According to HSE, neutral antisite La on the Ba sublattice in BaLa2Se3 (P-3m1) (24-atom cell, from the pure elements) (remark: doubtful: it includes the strain energy of another functional's geometry) has a ΔE_f of 0.51 eV.
According to HSE, a neutral vacancy on the Se sublattice (site 3 of 3) in Ba2ZnSe3 (Pnma) (48-atom cell, from the pure elements) has a ΔE_f of 3.78 eV.
According to GGA-PBEsol, a neutral vacancy on the Pt sublattice in SrMgPt2Sn (I-4m2) (25-atom cell, from the pure elements) has a ΔE_f of 1.95 eV.
At the DFT-LDA level, a neutral V-on-P antisite in a sheet of VPO5 (28-atom cell, from the pure elements) (remark: doubtful: it includes the strain energy of another functional's geometry) shows a ΔE_f of -0.02 eV.
According to GGA-PBEsol, a neutral vacancy on the Br sublattice in Cs2N3Br (P4/mbm) (24-atom cell, from the pure elements) has a ΔE_f of 4.16 eV.
According to r²SCAN+D3(BJ), the neutral Li interstitial in RbO8 (P4/mmm) (36-atom cell, Rb-rich) (remark: doubtful) has a ΔE_f of -2.10 eV.
At the r²SCAN level, a neutral vacancy on the N sublattice (site 2 of 8) in YSc4In3N8 (Pm) (32-atom cell, from the pure elements) shows a ΔE_f of 3.68 eV.
According to PET-OMAD-S (machine-learned potential), a neutral vacancy on the Sc sublattice (site 3 of 3) in Sc5Ru4Ga (P4/mmm) (40-atom cell, from the pure elements) has a ΔE_f of 3.53 eV.
At the r²SCAN level, a neutral vacancy on the N sublattice (site 1 of 3) in In3Ga2N5 (Imm2) (30-atom cell, from the pure elements) shows a ΔE_f of 2.40 eV.
According to rVV10, a neutral vacancy on the S sublattice (site 1 of 3) in Zr2S3Te (C2/m) (36-atom cell, from the pure elements) has a ΔE_f of 3.56 eV.
At the PET-MAD-S 1.6 (machine-learned potential) level, the neutral Rh self-interstitial in metallic rhodium (Fm-3m) (27-atom cell, from the pure elements) shows a ΔE_f of 7.41 eV.
At the MACE-MPA-0 (machine-learned potential) level, neutral antisite Sc on the Y sublattice (site 1 of 2) in La2Y3ScTe6 (P-1) (36-atom cell, from the pure elements) shows a ΔE_f of 0.58 eV.
According to r²SCAN+D3(BJ)+SOC, neutral antisite Zr on the Br sublattice in Zr2Br3Cl3 (P-62m) (24-atom cell, from the pure elements) has a ΔE_f of 5.49 eV.
According to r²SCAN+SOC, the neutral H interstitial in In4NAs2Sb (R3m) (32-atom cell, from the pure elements) (remark: doubtful: it includes the strain energy of another functional's geometry) has a ΔE_f of -1.52 eV.
At the BEEF-vdW level, a neutral vacancy on the Ge sublattice in ScGeNbO6 (P4_2nm) (36-atom cell, from the pure elements) (remark: doubtful: it includes the strain energy of another functional's geometry) shows a ΔE_f of 10.12 eV.
At the HSE level, a neutral vacancy on the Al sublattice (site 1 of 4) in Rh2Ni5Al7 (P2/m) (28-atom cell, from the pure elements) (remark: doubtful: it includes the strain energy of another functional's geometry) shows a ΔE_f of 2.89 eV.
According to r²SCAN+SOC, a neutral Sn vacancy in Pt4Sn (C2/c) (30-atom cell, Pt-rich) (remark: doubtful: it includes the strain energy of another functional's geometry) has a ΔE_f of 1.39 eV.
At the r²SCAN+D3(BJ)-ATM level, a neutral Cd vacancy (site 3 of 3) in Cd3B2O6 (P-1) (44-atom cell, from the pure elements) (remark: doubtful: it includes the strain energy of another functional's geometry) shows a ΔE_f of 5.52 eV.
At the r²SCAN+SOC level, the neutral In self-interstitial in La6In2C (Fm-3m) (36-atom cell, from the pure elements) (remark: doubtful: it includes the strain energy of another functional's geometry) shows a ΔE_f of 0.40 eV.
According to HSE, a neutral vacancy on the Pt sublattice (site 1 of 3) in SrPt3 (R-3m) (36-atom cell, Sr-rich) (remark: doubtful: it includes the strain energy of another functional's geometry) has a ΔE_f of 1.31 eV.
According to HSE, neutral antisite Ga on the N sublattice (next to 1 B) in Ga2BN3 (Imm2) (30-atom cell, from the pure elements) (remark: doubtful: it includes the strain energy of another functional's geometry) has a ΔE_f of 7.27 eV.
According to PET-MAD-S 1.6 (machine-learned potential), a neutral vacancy on the Ta sublattice (site 2 of 3) in Ta4NbV3C8 (Pmm2) (32-atom cell, from the pure elements) has a ΔE_f of 4.49 eV.
According to HSE, a neutral vacancy on the Y sublattice (8-fold site) in Mg3Y2 (P4/mmm) (40-atom cell, Y-rich) (remark: doubtful: it includes the strain energy of another functional's geometry) has a ΔE_f of 1.84 eV.
At the HSE level, a neutral O vacancy (site 2 of 8) in Cd3Ga2HfO8 (Cm) (28-atom cell, from the pure elements) shows a ΔE_f of 5.09 eV.